Calculated properties

Co2 Cu1 [No. 164], +1% biaxial strain in the (0001) plane; PBEsol; a: 2.490 Å; cell length c: 6.067 Å; mass per unit volume: 9.247 g/cm3; mean nearest-neighbor separation: 2.419 Å; shortest Cu–neighbor distance in the first coordination shell: 2.490 Å; longest Cu–X distance (X = first-shell neighbor): 2.531 Å
O8 Ta1 W2 [No. 65]; CHGNet 0.3.0 (machine-learned potential); arithmetic mean of the Voigt and Reuss shear moduli: 98.79 GPa; E_VRH: 260.2 GPa; isotropic Poisson ratio (VRH): 0.317; speed of sound (longitudinal, polycrystalline): 6.627 km/s; isotropic aggregate VS: 3.432 km/s; Debye temperature (elastic): 497.1 K
HfNbTi2O8 [Cmm2], +4.5% shear strain between [100] and [001]; HSE06; maximum spin magnetic moment on a single atom: 0.548 μB
indium sesquitelluride, free-standing 2D crystal, +1% biaxial strain in its plane; PBEsol+D3(BJ); workfunction: 5.2 eV